DFT results

reaction RuCp(CO)2* → Ru(CO)2* + (Cp)* on Ru(0001)
functional: r2SCAN+rVV10//rev-vdW-DF2
remark: the same calculation in rev-vdW-DF2 missed its lab check; a much lower path may exist; DFT didn't follow the whole path
activation barrier from the adsorbed reactant: 1.34 eV

decomposition of surface-bound MoO2Br2 to surface-bound MoOBr2 and O on Mo(110) with 10.7 coadsorbed Si atoms per nm², 1.12 nm² cell
functional: optB88-vdW//rev-vdW-DF2
remark: the same calculation in rev-vdW-DF2 missed its lab check on clean surfaces' barriers; an adsorbed state may be short-lived; the barrier may be far too high, as the path may not begin at the reactant's lowest pose; only an estimate, as no saddle converged
activation barrier from the adsorbed reactant: 0.83 eV

the reaction CH2CCHC* → CH2C* + CHC* on Ir(111)
functional: RPBE//rev-vdW-DF2
activation barrier from the adsorbed reactant: 1.47 eV

the reaction cyclo[C(O)CCHCHCHCCH2CH2]* → CCHCHCHCCH2CH2CO* on Rh(211)
functional: optB88-vdW//rev-vdW-DF2
remark: the same calculation in rev-vdW-DF2 missed its lab check
activation barrier from the adsorbed reactant: 1.03 eV